compound, system, theory, remark, result
a Si dangling bond (backed by three N) with added Br near the interface of SiO2 on Si3N4, 6.8 Å into the amorphous Si3N4 from interface 1, HISS, "one site in one model; the site was built around H, so may be tight; a lower structure may be missing; not checked against measurements", "binding energy with respect to atomic Br (positive = exothermic binding), q = +1 → +1 -0.73 eV; E_bind of Br (isolated-atom reference, positive = stable against loss of the atom), EF at mid-gap of amorphous Si3N4 1.16 eV; energy released on binding a free Br atom, with the Fermi level at the conduction-band minimum of amorphous Si3N4 1.35 eV"
non-crystalline In–Ga–Zn oxide with [In]:[Ga]:[Zn] = 1:1:2, "Ga atom (bonded to 4 O; 2.67 Å from the defect) at interstitial H (charge +1; as a hydroxyl; nearest metals Ga at 2.5 Å, Zn at 2.6 Å, Ga at 2.7 Å, In at 2.7 Å and In at 2.8 Å)", DFT-r2SCAN, "not checked against measurements; a learned potential made the glass; includes a lasting rearrangement of the glass; without the cell's charged background, about 0.2 eV higher per unit of positive charge; with the core hole its sign may differ", "Ga 1s binding energy shift without final-state effects, relative to the Ga average in the defect-free film -0.08 eV; ΔEB(Ga 1s, initial state) with respect to the same site in the defect-free cell -0.01 eV"
non-crystalline In–Ga–Zn oxide with [In]:[Ga]:[Zn] = 1:3:6, "O atom (bonded to 2 Ga and 1 Zn; 2.57 Å from the defect) at an O vacancy holding one H (charge +1; as H on metal; the missing O was bonded to 1 Ga and 3 Zn; nearest metals Zn at 1.7 Å, Zn at 2.1 Å, Ga at 2.7 Å, Zn at 2.7 Å and Ga at 3.5 Å)", LAK on r2SCAN geometries, such values missed their lab check; a learned potential made the glass, electric quadrupole coupling constant C_Q of the O-17 nucleus 5.45 MHz
AlN(10-10) with all Al on-top sites singly occupied by NH2 and all N on-top sites by H, "band of the rock of CH3 bonded to Si (mixed with the antisymmetric Si-C stretch of CH3 bonded to Si; the 3rd highest in wavenumber of 3 such; one mode per cell) at the reacting site after the step N-H* + SiMe3(NMe2) → N-SiMe3* + HNMe2, computational cell 0.9 nm² in area", rev-vdW-DF2, the product may have lower forms, harmonic frequency 652 cm-1